Relaxed structures from a DFT study of Al on Zn's site next to interstitial O in InGaZnO4 (P2/m)

They can include metastable forms and reference structures, such as a clean host or a free molecule. Learned potentials proposed many of the starting structures, and made any amorphous part.

A periodic cell (AlGa24In24O97Zn23, charge -1), relaxed in HSE06:
169
Lattice="-6.6269 -7.6318 8.5523 -6.6422 7.5823 -8.6074 -3.3892 -9.5682 -8.6349" pbc="T T T"
O -9.871 -1.903 -14.985
O -9.998 -5.764 -12.784
O -6.706 -5.768 -12.844
O -11.603 -2.909 -12.784
O -8.341 -2.914 -12.822
O -10.005 -0.058 -12.798
O -8.305 2.797 -12.664
In -11.678 -4.818 -11.814
In -8.376 -4.817 -11.749
In -10.02 -1.979 -11.709
In -6.695 -1.98 -11.682
In -8.342 0.871 -11.688
O -11.685 -6.722 -10.779
O -6.736 -3.904 -10.679
O -8.371 -1.049 -10.683
O -8.405 -6.71 -10.645
O -10.03 -3.883 -10.61
Ga -6.798 -9.367 -8.75
Zn -11.655 -6.666 -8.802
Ga -13.256 -9.521 -8.664
Ga -14.952 -6.763 -8.656
Ga -8.479 -6.632 -8.714
Zn -6.678 -3.916 -8.693
Ga -10.06 -3.846 -8.667
Zn -8.351 -1.087 -8.697
Ga -6.663 1.634 -8.665
Zn -9.977 1.818 -8.668
Zn -5.024 -6.859 -8.625
Ga -5.011 -1.083 -8.585
Ga -8.17 4.517 -8.595
Al -6.664 7.544 -8.574
O -10.094 -1.99 -8.453
O -6.94 5.806 -8.476
O -13.306 -7.652 -8.433
O -6.926 -7.533 -8.403
O -8.46 -4.794 -8.441
O -10.005 -7.611 -8.339
O -11.643 -4.765 -8.332
O -4.976 -4.836 -8.286
O -6.63 -1.972 -8.289
O -8.288 0.829 -8.274
O -6.688 3.384 -8.299
O -5.144 -9.409 -8.116
O -13.3 -9.599 -6.451
O -15.021 -6.762 -6.502
O -9.969 -9.523 -6.394
O -8.449 -6.691 -6.385
O -4.938 -6.703 -6.382
O -10.058 -3.863 -6.447
O -3.397 -3.891 -6.439
O -5.04 -1.086 -6.422
O -11.689 -1.029 -6.441
O -9.919 1.872 -6.353
O -8.383 4.726 -6.449
O -4.916 4.822 -6.368
Zn -5.053 -10.429 -6.258
O -11.595 -6.655 -6.315
O -6.621 -3.857 -6.33
O -13.245 -3.818 -6.309
O -8.277 -1.026 -6.316
O -6.705 1.732 -6.27
Ga -14.919 -10.502 -6.224
Zn -6.654 3.735 -6.152
Zn -11.642 -10.542 -6.066
Ga -8.378 -10.516 -6.136
O -6.837 -9.568 -6.056
Zn -13.295 -7.665 -6.109
Ga -10.003 -7.645 -6.138
Zn -6.732 -7.631 -6.115
Ga -3.331 -7.648 -6.113
Ga -11.64 -4.788 -6.136
Ga -5 -4.821 -6.143
Ga -6.656 -1.978 -6.127
Ga -8.312 0.864 -6.13
Zn -4.979 0.872 -6.067
Zn -8.368 -4.785 -6.028
Zn -10.009 -1.954 -6.007
Zn -3.319 -1.959 -6.023
O -6.735 -13.39 -4.264
O -8.475 -10.599 -4.191
O -10.014 -7.702 -4.192
O -11.643 -4.808 -4.185
O -5.004 -4.799 -4.19
O -6.659 -1.958 -4.182
O -13.283 -1.935 -4.165
O -8.349 0.874 -4.187
O -10.013 -13.412 -4.1
O -11.639 -10.555 -4.088
O -13.293 -7.695 -4.123
O -6.656 -7.56 -4.093
O -4.936 0.914 -4.079
O -8.325 -4.766 -4.041
O -9.974 -1.935 -4.026
O -3.296 -1.925 -4.041
O -11.635 0.892 -4.042
In -6.7 -9.566 -3.316
In -6.647 1.876 -3.175
In -11.679 -12.467 -3.094
In -8.364 -12.445 -3.092
In -11.644 -6.746 -3.128
In -8.339 -6.708 -3.085
In -13.293 -3.879 -3.093
In -8.303 -0.995 -3.051
In -4.991 -0.991 -3.087
In -9.956 1.873 -3.109
In -3.322 1.908 -3.111
In -10.015 -9.601 -3.048
In -5.02 -6.7 -3.047
In -9.991 -3.852 -3.021
In -6.66 -3.848 -3.048
In -3.344 -3.85 -3.05
In -11.626 -0.994 -2.981
In -1.65 -0.977 -3.002
O -6.693 -11.452 -2.178
O -11.728 -14.388 -2.091
O -8.326 -8.649 -2.132
O -10.02 -5.796 -2.07
O -3.361 -5.771 -2.053
O -6.64 -0.019 -2.081
O -8.315 -14.323 -1.995
O -10.023 -11.525 -1.955
O -11.667 -8.659 -1.973
O -5.041 -8.619 -2.004
O -13.3 -5.853 -2.021
O -11.667 -2.931 -2.044
O -5.014 -2.887 -2.046
O -9.914 0.005 -1.963
O -3.33 -0.001 -1.979
O -6.67 -5.736 -1.942
O -8.306 -2.887 -1.936
O -1.702 -2.926 -1.94
Zn -6.683 -11.434 -0.201
Zn -8.313 -8.614 -0.15
Ga -5.051 -8.605 -0.07
Zn -9.988 -5.734 -0.087
Zn -4.951 -2.843 -0.056
Zn -6.61 0.011 -0.084
Ga -10.007 -11.533 -0.025
Ga -6.675 -5.741 -0.003
Ga -8.326 -2.886 0.003
Zn -11.81 -2.779 -0.042
O -10.013 -9.642 0.146
O -9.838 -15.358 0.151
O -8.363 -12.46 0.15
O -11.661 -6.848 0.191
O -5.071 -6.736 0.166
O -6.698 -3.857 0.186
O -8.312 -0.994 0.167
O -6.626 -9.532 0.295
O -8.273 -6.682 0.284
O -9.953 -3.784 0.282
O -3.241 -3.812 0.292
O -4.857 -0.862 0.338
O -11.499 -0.67 0.252
O -6.688 -5.768 2.141
O -8.33 -2.9 2.128
O -9.895 -5.717 2.235
O -4.935 -2.829 2.211
O -8.249 -8.574 2.261
Ga -9.951 -3.815 2.384
Ga -3.309 -3.803 2.434
Zn -8.302 -12.414 2.51
Ga -6.635 -9.528 2.475
Ga -8.284 -6.694 2.452
Zn -6.637 -3.831 2.548
Zn -4.993 -6.691 2.574
O -8.272 -6.71 4.405
In -6.636 -5.733 5.587
O -6.668 -7.611 6.666

A periodic cell (AlGa24In24O97Zn23, charge +1), relaxed in HSE06:
169
Lattice="-6.6269 -7.6318 8.5523 -6.6422 7.5823 -8.6074 -3.3892 -9.5682 -8.6349" pbc="T T T"
O -9.939 -1.969 -14.92
Ga -8.334 -2.932 -14.731
O -13.33 -5.795 -12.843
O -6.695 -5.758 -12.779
O -8.331 -2.928 -12.78
O -10.015 -0.055 -12.789
O -10.001 -5.774 -12.69
O -11.637 -2.913 -12.693
O -8.345 2.822 -12.667
In -11.668 -4.833 -11.694
In -8.358 -4.829 -11.689
In -9.999 -1.972 -11.682
In -6.69 -1.953 -11.655
In -8.343 0.899 -11.668
O -11.706 -6.751 -10.705
O -8.365 -1.017 -10.672
O -8.348 -6.721 -10.563
O -9.994 -3.875 -10.564
O -6.735 -3.88 -10.593
O -5.009 -4.759 -8.77
Al -6.624 -3.906 -8.764
Zn -10.028 -9.567 -8.67
Ga -14.991 -6.77 -8.685
Zn -11.669 -6.736 -8.726
Zn -5.004 -6.746 -8.724
Zn -8.319 -1.027 -8.681
Ga -13.362 -9.613 -8.628
Ga -6.704 -9.572 -8.61
Ga -8.333 -6.697 -8.627
Ga -9.99 -3.87 -8.627
Ga -5.07 -1.061 -8.619
Ga -11.665 -1.04 -8.603
Ga -6.688 1.845 -8.607
O -8.265 -4.762 -8.503
O -6.633 -2.118 -8.467
O -13.382 -7.73 -8.445
O -6.738 -7.685 -8.405
O -11.595 -4.802 -8.351
O -10.042 -1.996 -8.403
O -6.717 3.725 -8.39
O -9.94 -7.61 -8.307
O -8.276 0.919 -8.313
O -6.252 -4.204 -6.9
O -13.371 -9.629 -6.481
O -6.728 -9.576 -6.467
O -15.012 -6.782 -6.487
O -8.386 -6.715 -6.471
O -10.088 -3.896 -6.491
O -3.404 -3.939 -6.505
O -11.695 -1.052 -6.457
O -5.131 -1.052 -6.453
O -9.961 -9.545 -6.37
O -11.603 -6.695 -6.365
O -4.9 -6.72 -6.385
O -13.266 -3.856 -6.382
O -8.298 -0.888 -6.359
O -6.708 1.847 -6.424
O -9.928 1.913 -6.35
O -8.344 4.705 -6.442
O -4.923 4.762 -6.289
Ga -8.33 -10.507 -6.182
Ga -9.99 -7.665 -6.178
Ga -11.673 -4.821 -6.168
Zn -11.675 -10.55 -6.07
Zn -5.029 -10.513 -6.072
Zn -13.309 -7.695 -6.097
Ga -3.303 -7.695 -6.13
Zn -6.673 -7.644 -6.063
Zn -9.988 -1.959 -6.053
Zn -3.387 -1.975 -6.058
Ga -8.324 0.977 -6.116
O -7.151 -3.539 -6.032
Zn -5.007 0.919 -6.049
Zn -6.643 3.783 -6.042
Zn -8.57 -4.899 -5.879
Ga -4.82 -4.941 -5.946
Ga -6.732 -1.729 -5.902
O -8.327 -10.507 -4.253
O -9.984 -7.66 -4.23
O -11.645 -4.815 -4.22
O -13.303 -1.981 -4.238
O -8.311 0.914 -4.176
O -9.994 -13.382 -4.118
O -11.664 -10.555 -4.086
O -13.293 -7.671 -4.111
O -6.65 -7.619 -4.075
O -5.05 -4.782 -4.135
O -9.927 -1.952 -4.067
O -3.357 -1.932 -4.064
O -11.588 0.906 -4.105
O -4.974 0.924 -4.057
O -8.335 -4.815 -3.959
O -6.674 -1.866 -4.044
In -8.33 -12.43 -3.145
In -9.99 -9.571 -3.15
In -6.677 -9.565 -3.103
In -11.653 -6.725 -3.11
In -13.306 -3.873 -3.112
In -11.631 -1.01 -3.114
In -1.68 -0.972 -3.078
In -9.959 1.871 -3.081
In -6.64 1.884 -3.056
In -3.321 1.884 -3.077
In -11.64 -12.456 -3.041
In -8.338 -6.73 -3.014
In -5.02 -6.722 -2.999
In -10.007 -3.855 -3.012
In -6.695 -3.834 -2.97
In -3.338 -3.816 -2.994
In -8.339 -0.96 -2.962
In -4.982 -0.955 -2.973
O -11.685 -14.42 -2.16
O -6.7 -11.48 -2.111
O -9.92 -11.44 -2.052
O -8.355 -8.648 -2.084
O -10.043 -5.796 -2.052
O -3.377 -5.747 -2.052
O -11.679 -2.911 -2.084
O -8.35 -14.339 -2.013
O -11.64 -8.636 -2.001
O -13.303 -5.769 -1.995
O -5.024 -2.897 -2.025
O -6.668 0.004 -2.011
O -5.015 -8.623 -1.941
O -6.662 -5.756 -1.913
O -8.338 -2.887 -1.903
O -1.674 -2.858 -1.928
O -9.993 -0.029 -1.941
O -3.31 -0.011 -1.922
Ga -9.997 -11.502 -0.119
Zn -6.672 -11.477 -0.132
Zn -8.347 -8.637 -0.097
Zn -10.011 -5.785 -0.073
Zn -3.341 -5.738 -0.063
Zn -11.632 -2.91 -0.095
Ga -6.68 -5.763 0.031
Ga -8.335 -2.901 0.041
Zn -4.996 -2.876 -0.033
Ga -1.677 -2.868 0.021
O -8.398 -12.475 0.129
O -9.933 -15.288 0.236
O -10.073 -9.633 0.187
O -11.734 -6.809 0.179
O -5.06 -6.738 0.201
O -6.715 -3.876 0.203
O -8.359 -1.01 0.191
O -1.708 -0.984 0.221
O -6.629 -9.542 0.294
O -8.288 -6.697 0.299
O -9.936 -3.84 0.3
O -3.277 -3.793 0.306
O -11.566 -0.978 0.3
O -4.92 -0.924 0.32
O -6.707 -5.776 2.143
O -8.349 -2.913 2.141
O -8.292 -8.604 2.236
O -9.921 -5.725 2.251
O -4.921 -2.827 2.258
Ga -6.661 -9.554 2.428
Ga -8.309 -6.714 2.431
Zn -8.301 -12.438 2.5
Zn -4.991 -6.692 2.523
Ga -9.944 -3.841 2.465
Zn -6.639 -3.832 2.544
Ga -3.305 -3.79 2.463
O -8.307 -6.717 4.362
In -6.623 -5.747 5.483
O -6.659 -7.663 6.484
Zn -6.615 -7.65 8.463

A periodic cell (AlGa24In24O97Zn23, charge +1), relaxed in HSE06:
169
Lattice="-6.6269 -7.6318 8.5523 -6.6422 7.5823 -8.6074 -3.3892 -9.5682 -8.6349" pbc="T T T"
O -9.918 -1.894 -15.06
Ga -8.348 -2.889 -14.666
O -13.351 -5.802 -12.829
O -6.723 -5.753 -12.815
O -8.376 -2.903 -12.773
O -9.999 -0.084 -12.759
O -9.988 -5.759 -12.71
O -11.622 -2.905 -12.704
O -8.305 2.805 -12.65
In -11.673 -4.838 -11.716
In -8.364 -4.822 -11.665
In -10.012 -1.973 -11.606
In -6.68 -1.955 -11.643
In -8.325 0.893 -11.633
O -11.69 -6.748 -10.72
O -6.714 -3.881 -10.668
O -8.378 -6.72 -10.58
O -10.023 -3.882 -10.554
O -8.353 -1.027 -10.645
Al -16.509 -9.527 -8.779
Ga -13.324 -9.58 -8.672
Ga -6.93 -9.434 -8.664
Ga -14.951 -6.736 -8.674
Zn -11.661 -6.714 -8.737
Zn -5.005 -6.747 -8.68
Zn -6.672 -3.876 -8.679
Zn -8.331 -1.026 -8.657
Ga -8.419 -6.671 -8.639
Ga -10.037 -3.864 -8.604
Ga -5.009 -1.028 -8.591
Ga -6.643 1.781 -8.589
Ga -8.29 4.477 -8.626
O -13.355 -7.709 -8.441
O -6.817 -7.604 -8.414
O -8.421 -4.817 -8.42
O -10.068 -1.989 -8.425
O -6.657 3.645 -8.381
O -9.976 -7.647 -8.325
O -11.63 -4.794 -8.31
O -4.958 -4.801 -8.301
O -6.614 -1.938 -8.291
O -8.274 0.918 -8.293
O -13.397 -9.632 -6.517
O -6.725 -9.648 -6.536
O -15.043 -6.777 -6.514
O -10.042 -3.889 -6.459
O -9.949 -9.548 -6.368
O -8.398 -6.742 -6.439
O -4.919 -6.714 -6.407
O -3.393 -3.879 -6.43
O -6.603 -3.843 -6.351
O -11.692 -1.045 -6.444
O -5.037 -1.038 -6.424
O -6.689 1.812 -6.429
O -8.366 4.631 -6.418
O -4.93 4.828 -6.374
O -11.602 -6.692 -6.346
O -13.25 -3.834 -6.325
O -8.258 -0.982 -6.346
O -9.922 1.866 -6.338
Ga -8.344 -10.536 -6.166
Ga -9.991 -7.666 -6.154
Ga -4.988 -4.812 -6.153
Zn -11.671 -10.536 -6.098
Zn -13.316 -7.685 -6.101
Zn -6.682 -7.681 -6.097
Ga -11.639 -4.811 -6.15
Zn -8.334 -4.808 -6.061
Zn -9.981 -1.957 -6.057
Ga -6.64 -1.956 -6.145
Ga -8.296 0.904 -6.14
Zn -4.974 0.904 -6.055
Zn -6.63 3.754 -6.051
Zn -5.012 -10.562 -6.048
Ga -3.332 -7.642 -6.037
Zn -3.33 -1.943 -6.03
O -8.338 -10.526 -4.234
O -10 -7.682 -4.214
O -11.64 -4.816 -4.206
O -5.008 -4.829 -4.21
O -6.66 -1.958 -4.203
O -13.301 -1.94 -4.173
O -8.306 0.91 -4.206
O -9.998 -13.378 -4.109
O -11.649 -10.524 -4.114
O -13.3 -7.681 -4.114
O -6.64 -7.655 -4.113
O -8.305 -4.794 -4.08
O -9.948 -1.948 -4.075
O -11.617 0.906 -4.063
O -4.967 0.944 -4.076
O -3.297 -1.918 -4.04
In -11.67 -12.444 -3.118
In -8.347 -12.424 -3.112
In -9.996 -9.581 -3.106
In -6.678 -9.563 -3.1
In -11.643 -6.73 -3.11
In -8.329 -6.718 -3.106
In -5.022 -6.704 -3.052
In -13.285 -3.871 -3.106
In -9.974 -3.863 -3.07
In -6.662 -3.857 -3.079
In -3.352 -3.845 -3.078
In -11.601 -1.009 -3.072
In -8.3 -0.996 -3.086
In -5.005 -0.987 -3.094
In -9.945 1.865 -3.095
In -6.639 1.877 -3.088
In -3.332 1.903 -3.079
In -1.677 -0.951 -3.004
O -11.703 -14.372 -2.118
O -6.695 -11.475 -2.11
O -8.349 -8.631 -2.104
O -10 -5.784 -2.092
O -3.371 -5.756 -2.059
O -11.653 -2.922 -2.073
O -5.021 -2.91 -2.081
O -6.668 -0.039 -2.082
O -8.315 -14.314 -2.006
O -9.996 -11.483 -1.992
O -11.643 -8.634 -1.982
O -13.286 -5.79 -1.98
O -6.67 -5.76 -1.96
O -8.307 -2.896 -1.953
O -9.923 -0.021 -1.974
O -3.406 -0.002 -1.952
O -5.031 -8.606 -1.947
O -1.688 -2.872 -1.91
Zn -6.677 -11.453 -0.124
Zn -8.326 -8.611 -0.115
Zn -9.966 -5.758 -0.112
Zn -3.361 -5.784 -0.071
Zn -11.627 -2.869 -0.09
Zn -5 -2.896 -0.098
Zn -6.683 -0.011 -0.101
Ga -9.997 -11.493 -0.048
Ga -5.043 -8.613 0.004
Ga -6.683 -5.761 -0.013
Ga -8.318 -2.904 -0.015
O -1.677 -0.126 -0.031
O -9.855 -15.342 0.078
O -11.597 -0.846 0.138
O -8.381 -12.455 0.157
O -10.027 -9.619 0.16
O -11.659 -6.785 0.175
O -5.079 -6.738 0.191
O -6.712 -3.882 0.186
O -8.366 -1.018 0.189
O -6.635 -9.536 0.299
O -8.274 -6.683 0.295
O -9.926 -3.816 0.291
O -3.3 -3.835 0.298
O -4.985 -0.951 0.291
O -1.037 -1.343 0.396
O -8.337 -2.902 2.138
O -6.695 -5.767 2.159
O -4.918 -2.846 2.248
O -8.252 -8.566 2.267
O -9.888 -5.707 2.268
Ga -9.94 -3.818 2.428
Zn -8.315 -12.418 2.518
Ga -6.65 -9.539 2.477
Ga -8.286 -6.69 2.465
Zn -6.64 -3.831 2.539
Ga -3.324 -3.838 2.488
Zn -4.999 -6.694 2.557
O -8.274 -6.707 4.432
In -6.618 -5.717 5.546
O -6.583 -7.653 6.625

A periodic cell (AlGa24In24O97Zn23, net moment 1 μB), relaxed in HSE06:
169
Lattice="-6.6269 -7.6318 8.5523 -6.6422 7.5823 -8.6074 -3.3892 -9.5682 -8.6349" pbc="T T T"
O -9.94 -1.967 -14.923
O -13.33 -5.794 -12.846
O -6.694 -5.756 -12.781
O -8.331 -2.927 -12.782
O -10.014 -0.055 -12.793
O -10.001 -5.773 -12.694
O -11.637 -2.912 -12.697
O -8.345 2.823 -12.671
In -11.668 -4.832 -11.696
In -8.358 -4.828 -11.692
In -9.999 -1.971 -11.684
In -6.69 -1.951 -11.657
In -8.343 0.9 -11.67
O -11.706 -6.75 -10.706
O -8.365 -1.016 -10.672
O -8.349 -6.719 -10.564
O -9.995 -3.874 -10.566
O -6.736 -3.878 -10.595
O -5.011 -4.758 -8.773
Al -6.624 -3.905 -8.766
Zn -10.029 -9.566 -8.671
Ga -14.99 -6.769 -8.686
Zn -11.669 -6.736 -8.728
Zn -5.004 -6.745 -8.724
Zn -8.32 -1.026 -8.682
Ga -13.362 -9.612 -8.63
Ga -6.704 -9.57 -8.611
Ga -8.333 -6.695 -8.628
Ga -9.989 -3.868 -8.629
Ga -5.071 -1.061 -8.619
Ga -11.665 -1.039 -8.605
Ga -6.688 1.847 -8.608
O -8.265 -4.759 -8.505
O -6.634 -2.118 -8.468
O -13.382 -7.729 -8.446
O -6.738 -7.683 -8.406
O -11.595 -4.801 -8.353
O -10.042 -1.996 -8.405
O -6.717 3.727 -8.389
O -9.94 -7.609 -8.308
O -8.276 0.92 -8.314
O -6.252 -4.204 -6.903
O -13.371 -9.628 -6.483
O -6.728 -9.574 -6.469
O -15.011 -6.78 -6.49
O -8.385 -6.713 -6.474
O -10.088 -3.895 -6.494
O -3.404 -3.938 -6.511
O -11.695 -1.052 -6.461
O -5.131 -1.052 -6.458
O -9.961 -9.543 -6.372
O -11.602 -6.694 -6.368
O -4.9 -6.718 -6.39
O -13.265 -3.856 -6.387
O -8.298 -0.889 -6.364
O -6.708 1.848 -6.426
O -9.927 1.913 -6.353
O -8.344 4.706 -6.443
O -4.923 4.763 -6.291
Ga -14.961 -10.563 -6.181
Ga -8.33 -10.506 -6.184
Ga -9.989 -7.663 -6.18
Ga -11.673 -4.821 -6.17
Zn -11.674 -10.548 -6.073
Zn -5.029 -10.511 -6.075
Zn -13.308 -7.693 -6.1
Ga -3.303 -7.694 -6.132
Zn -6.673 -7.642 -6.065
Zn -9.988 -1.958 -6.056
Zn -3.386 -1.975 -6.06
Zn -5.006 0.919 -6.052
Ga -8.323 0.977 -6.119
O -7.151 -3.539 -6.035
Zn -6.643 3.784 -6.045
Zn -8.571 -4.898 -5.878
Ga -4.819 -4.94 -5.947
Ga -6.732 -1.728 -5.903
O -8.327 -10.506 -4.255
O -9.984 -7.658 -4.232
O -11.644 -4.814 -4.223
O -13.302 -1.98 -4.241
O -8.31 0.915 -4.179
O -9.994 -13.38 -4.12
O -11.664 -10.554 -4.089
O -13.293 -7.67 -4.115
O -6.651 -7.618 -4.078
O -5.05 -4.781 -4.137
O -9.926 -1.952 -4.07
O -3.357 -1.931 -4.067
O -11.587 0.907 -4.108
O -4.973 0.925 -4.06
O -8.334 -4.814 -3.961
O -6.674 -1.865 -4.046
In -9.991 -9.57 -3.151
In -8.33 -12.429 -3.147
In -6.677 -9.564 -3.105
In -11.653 -6.724 -3.112
In -13.306 -3.872 -3.114
In -11.631 -1.009 -3.117
In -1.681 -0.971 -3.08
In -9.959 1.872 -3.083
In -6.64 1.885 -3.059
In -3.321 1.885 -3.079
In -11.64 -12.455 -3.043
In -8.338 -6.729 -3.014
In -5.02 -6.721 -3.001
In -10.008 -3.854 -3.013
In -6.695 -3.833 -2.97
In -3.338 -3.814 -2.996
In -8.34 -0.959 -2.964
In -4.981 -0.954 -2.974
O -11.685 -14.419 -2.16
O -6.7 -11.48 -2.112
O -9.92 -11.439 -2.053
O -8.355 -8.648 -2.084
O -10.043 -5.795 -2.052
O -3.377 -5.746 -2.053
O -11.68 -2.909 -2.085
O -8.35 -14.338 -2.014
O -11.642 -8.635 -2.002
O -13.303 -5.768 -1.996
O -5.024 -2.895 -2.024
O -6.668 0.005 -2.011
O -5.016 -8.622 -1.942
O -6.663 -5.756 -1.913
O -8.34 -2.885 -1.903
O -1.674 -2.857 -1.928
O -9.994 -0.028 -1.942
O -3.31 -0.008 -1.923
Ga -9.997 -11.5 -0.12
Zn -6.672 -11.476 -0.134
Zn -8.348 -8.636 -0.098
Zn -10.011 -5.784 -0.073
Zn -3.342 -5.737 -0.064
Zn -11.632 -2.909 -0.096
Ga -6.68 -5.762 0.03
Ga -8.335 -2.899 0.04
Zn -4.997 -2.874 -0.034
Ga -1.677 -2.866 0.02
O -8.397 -12.474 0.127
O -9.932 -15.287 0.235
O -10.073 -9.632 0.185
O -11.734 -6.809 0.178
O -5.06 -6.737 0.2
O -6.716 -3.874 0.203
O -8.359 -1.008 0.191
O -1.708 -0.982 0.221
O -6.629 -9.541 0.292
O -8.288 -6.696 0.298
O -9.937 -3.839 0.301
O -3.278 -3.791 0.306
O -11.566 -0.977 0.3
O -4.92 -0.922 0.32
O -6.707 -5.775 2.141
O -8.348 -2.911 2.14
O -8.292 -8.603 2.232
O -9.921 -5.724 2.249
O -4.921 -2.826 2.256
Ga -6.662 -9.553 2.425
Ga -8.309 -6.714 2.428
Zn -8.301 -12.437 2.498
Zn -4.991 -6.691 2.52
Ga -9.944 -3.84 2.462
Zn -6.639 -3.831 2.541
Ga -3.305 -3.79 2.46
O -8.306 -6.716 4.359
In -6.623 -5.746 5.481
O -6.659 -7.661 6.483
Zn -6.616 -7.649 8.461

A periodic cell (AlGa24In24O97Zn23, net moment 1 μB), relaxed in HSE06:
169
Lattice="-6.6269 -7.6318 8.5523 -6.6422 7.5823 -8.6074 -3.3892 -9.5682 -8.6349" pbc="T T T"
O -9.869 -1.903 -15.008
O -13.366 -5.8 -12.858
O -9.99 -5.763 -12.758
O -6.721 -5.764 -12.83
O -11.628 -2.895 -12.769
O -8.352 -2.92 -12.786
O -10.003 -0.073 -12.779
O -8.305 2.79 -12.664
In -11.676 -4.823 -11.788
In -8.37 -4.827 -11.696
In -10.021 -1.98 -11.67
In -6.686 -1.97 -11.653
In -8.333 0.877 -11.659
O -11.686 -6.728 -10.759
O -6.722 -3.897 -10.67
O -8.368 -1.044 -10.666
O -8.392 -6.72 -10.606
O -10.034 -3.882 -10.59
Zn -11.656 -6.691 -8.78
Ga -13.287 -9.551 -8.68
Ga -6.844 -9.417 -8.675
Ga -14.947 -6.751 -8.672
Zn -5.008 -6.802 -8.66
Ga -8.444 -6.658 -8.662
Zn -6.675 -3.898 -8.683
Zn -8.342 -1.057 -8.679
Zn -9.994 1.802 -8.68
Ga -10.05 -3.857 -8.64
Ga -5.009 -1.058 -8.587
Ga -6.644 1.705 -8.616
Ga -8.237 4.473 -8.622
O -13.326 -7.683 -8.442
O -6.862 -7.569 -8.412
O -8.442 -4.806 -8.439
O -10.081 -1.992 -8.439
O -6.646 3.514 -8.355
O -7.187 5.94 -8.419
O -9.993 -7.632 -8.332
O -11.635 -4.783 -8.319
O -4.965 -4.823 -8.292
O -6.623 -1.956 -8.291
O -8.282 0.875 -8.288
O -5.086 -9.526 -8.237
O -13.356 -9.619 -6.494
O -15.028 -6.772 -6.512
O -10.05 -3.876 -6.454
O -6.823 -9.587 -6.359
O -9.97 -9.537 -6.38
O -8.429 -6.711 -6.424
O -4.926 -6.717 -6.396
O -3.395 -3.887 -6.433
O -5.04 -1.061 -6.423
O -11.692 -1.039 -6.448
O -6.695 1.774 -6.38
O -8.388 4.697 -6.449
O -4.928 4.83 -6.388
O -11.6 -6.674 -6.325
O -6.612 -3.852 -6.344
O -13.247 -3.827 -6.318
O -8.269 -1.004 -6.332
O -9.92 1.873 -6.346
Zn -5.032 -10.466 -6.199
Ga -4.994 -4.822 -6.154
Ga -14.943 -10.517 -6.144
Zn -11.664 -10.539 -6.087
Ga -8.376 -10.525 -6.142
Zn -13.305 -7.678 -6.106
Ga -10.001 -7.656 -6.148
Zn -6.714 -7.648 -6.094
Ga -3.324 -7.648 -6.076
Ga -11.639 -4.8 -6.143
Ga -6.648 -1.968 -6.136
Ga -8.304 0.886 -6.141
Zn -4.978 0.887 -6.052
Zn -6.656 3.756 -6.113
Zn -8.353 -4.793 -6.042
Zn -9.997 -1.957 -6.032
Zn -3.327 -1.952 -6.025
O -8.396 -10.553 -4.206
O -10.005 -7.691 -4.203
O -11.643 -4.81 -4.193
O -5.011 -4.821 -4.206
O -6.658 -1.959 -4.193
O -13.293 -1.938 -4.167
O -8.318 0.897 -4.206
O -10.004 -13.389 -4.111
O -11.645 -10.539 -4.103
O -13.296 -7.696 -4.119
O -6.655 -7.618 -4.098
O -8.319 -4.782 -4.06
O -11.625 0.899 -4.058
O -4.947 0.925 -4.069
O -9.968 -1.943 -4.05
O -3.298 -1.922 -4.041
In -6.685 -9.565 -3.171
In -11.675 -12.455 -3.112
In -8.355 -12.433 -3.103
In -10.005 -9.591 -3.078
In -11.645 -6.74 -3.119
In -8.338 -6.713 -3.09
In -5.024 -6.705 -3.053
In -13.293 -3.882 -3.099
In -6.665 -3.854 -3.068
In -3.35 -3.855 -3.075
In -8.299 -0.995 -3.08
In -4.991 -0.991 -3.074
In -9.947 1.873 -3.113
In -6.64 1.878 -3.127
In -3.323 1.899 -3.08
In -9.989 -3.854 -3.039
In -11.617 -0.995 -3.021
In -1.664 -0.972 -2.997
O -11.711 -14.374 -2.11
O -6.689 -11.47 -2.141
O -8.342 -8.638 -2.108
O -10.014 -5.787 -2.08
O -3.37 -5.77 -2.06
O -5.019 -2.909 -2.069
O -6.655 -0.029 -2.087
O -8.313 -14.318 -2.008
O -10.009 -11.504 -1.976
O -11.653 -8.649 -1.977
O -5.036 -8.616 -1.973
O -13.294 -5.83 -1.999
O -6.671 -5.75 -1.953
O -11.675 -2.917 -2.049
O -9.909 -0.001 -1.984
O -8.31 -2.891 -1.948
O -1.706 -2.929 -1.938
O -3.34 -0.013 -1.945
Zn -6.678 -11.449 -0.158
Zn -8.323 -8.613 -0.122
Zn -9.979 -5.744 -0.097
Zn -4.98 -2.87 -0.082
Zn -11.71 -2.812 -0.055
Al -13.204 -0.019 -0.102
Zn -6.643 -0.003 -0.097
Ga -10.001 -11.515 -0.038
Ga -5.047 -8.613 -0.026
Ga -6.681 -5.752 -0.01
Ga -8.326 -2.894 -0.01
O -9.839 -15.352 0.111
O -11.539 -0.767 0.147
O -8.371 -12.46 0.151
O -10.022 -9.635 0.156
O -11.653 -6.822 0.181
O -5.078 -6.739 0.179
O -6.709 -3.871 0.185
O -8.338 -1.006 0.174
O -6.631 -9.538 0.294
O -8.275 -6.681 0.289
O -9.944 -3.796 0.281
O -3.277 -3.832 0.292
O -4.926 -0.915 0.285
O -6.693 -5.768 2.149
O -8.34 -2.901 2.132
O -9.896 -5.712 2.246
O -4.935 -2.834 2.227
O -8.252 -8.571 2.26
Ga -9.95 -3.819 2.407
Zn -8.308 -12.419 2.51
Ga -6.644 -9.535 2.479
Ga -8.288 -6.692 2.46
Zn -6.643 -3.831 2.537
Ga -3.323 -3.814 2.453
Zn -4.996 -6.692 2.561
O -8.279 -6.709 4.414
In -6.628 -5.721 5.554
O -6.643 -7.612 6.634
